{"formula": "Ir (001)/LiF (110)", "xc": "r2SCAN+rVV10 with HSE06 band edges", "barrier height Φ_Bn [eV]": 6.61}
{"formula": "ZrSi contact on β-Ga₂O₃ (001)", "xc": "r2SCAN with HSE06 band edges", "remark": "this method failed its lab check", "barrier height Φ_Bn [eV]": -0.13, "barrier height Φ_Bp [eV]": 4.31}
{"formula": "YScO₃/AgTaO₃ heterojunction (substrate: LaAl₀.₂₅Ga₀.₇₅O₃(001))", "xc": "a dielectric-dependent hybrid+SOC", "remark": "this method failed a lab check: barrier for electrons", "conduction band discontinuity ΔE_c (positive if higher in the second layer) [eV]": -2.911}
{"formula": "S in place of Si at the interface of PtSi(001) on Si(001)", "case": "0.84×10¹⁴ per cm²", "xc": "HSE06", "remark": "another sort of site lies lower; an idealized interface; the same calculation in r2SCAN failed its lab check", "n-SBH shift relative to the undoped interface [eV]": -0.41}
{"formula": "tetragonal SnO₂ (100)/orthorhombic Cu₂MgSiS₄ (110)", "xc": "r2SCAN+rVV10", "W_sep [J/m^2]": 0.44, "shortest film–substrate distance [Å]": 2.02, "dipole potential step across the interface [eV]": 0.84}
{"formula": "ScPd3 on ZnTe(001)", "xc": "r²SCAN", "interface energy [J/m^2]": 0.64}
{"formula": "hexagonal LaCu₂ (101̄1)/tetragonal Nb₄O₅ (101)", "xc": "r2SCAN+rVV10", "W_sep [J/m^2]": 2.26, "shortest film–substrate distance [Å]": 1.99, "contact potential difference V_CPD [eV]": -1.28}
{"formula": "HfIr₃ contact on Si (110)", "xc": "r²SCAN", "interface energy [J/m^2]": -0.26}
{"formula": "cubic ZnSe (110)/cubic LaP (100)", "xc": "r2SCAN+rVV10", "W_sep [J/m^2]": 0.58, "shortest film–substrate distance [Å]": 2.43, "dipole potential step across the interface [eV]": 1.28}
{"formula": "interfacial tin impurity on silicon lattice sites, TiSi(111) on Si(001)", "case": "1.12×10¹⁴/cm²", "xc": "r²SCAN", "remark": "an idealized interface; this method failed its lab check", "E(Si site, interior of Si) − E(main interface site) [eV]": 0.54, "ΔE (substituting for Si in Si atomic layer 7, with respect to the main interfacial site) [eV]": 0.47, "energy at the substitutional site in the third Si atomic layer relative to the main interface site [eV]": 0.29, "relative energy (Si site in the 2nd Si atomic layer vs. main interface site) [eV]": 0.05, "energy on the substitutional site in the first atomic layer of Si relative to the main interface site [eV]": 0.00, "E_rel (Si site, TiSi interior, main interface site = 0) [eV]": 1.79}
{"formula": "P63/mmc Nb2GaC(0001) on P63/mmc Hf(0001)", "xc": "r2SCAN+rVV10", "W_sep [J/m^2]": 4.65, "shortest film–substrate distance [Å]": 3.08, "contact potential difference V_CPD [eV]": 0.12}
{"formula": "In₀.₀₆₂₅Al₀.₃₇₅Ga₀.₅₆₂₅As/GaAs heterojunction (substrate: GaAs(001))", "xc": "HSE06+SOC", "conduction band discontinuity ΔE_c (positive if higher in the second layer) [eV]": -0.258, "valence band discontinuity ΔE_v (positive if higher in the first layer) [eV]": -0.177, "theoretical band gap E_g of the first layer [eV]": 1.739, "theoretical band gap E_g of the second layer [eV]": 1.304}